Simulation summary

corundum (Al$_2$O$_3$), complex of C replacing O and N replacing O (C$_{\mathrm{O}}$–N$_{\mathrm{O}}$), charge +2, spin 1/2, about C1 symmetry, nucleus: C with 1 N at 1.41 Å, 1 O at 1.49 Å and 3 Al at 2.14 to 2.26 Å, part of the defect and with the most spin by DD-PBE0 on HSE06 geometries -> ¹³C isotropic hyperfine parameter a$_{iso}$ 95.7 MHz, b(¹³C) (where A∥ = a + 2b) 61.8 MHz, Voronoi spin population of the atom 0.554 electrons
clean CoSi$_2$(111) with the surface stacking sequence Si/Co/Si, C atom (bonded to 3 H and C; C-C 1.54 Å) of intact adsorbed AlEt3, at a coverage of 0.91/nm² by RPBE ΔSCF on r²SCAN+rVV10 geometries (remark: not checked against measurements; at best metastable, as a reacted form is lower) -> core-level C 1s binding-energy shift (relative to C bonded to 3 H and C in gaseous AlEt3, after adding the adsorbate-free surface's work function) -1.02 eV
gas-phase abstraction Cu(acac)2 + OH → Cu(CH3C(O)CHC(CH2)O)(acac) + H2O, acac: acetylacetonate by ωB97M-V//ωB97X-D3(BJ) -> Eckart-barrier tunneling enhancement factor at the highest saddle point at 100 °C 1, Eckart-barrier tunneling enhancement factor at the highest saddle point at 200 °C 1, Eckart-barrier tunneling enhancement factor at the highest saddle point at 300 °C 1, Eckart-barrier tunneling enhancement factor at the highest saddle point at 400 °C 1
Al-terminated D023 Al3Zr(110) with a flat, clean surface, 1×1 surface unit cell by r2SCAN -> top-layer relaxation (negative inward) -19.5 %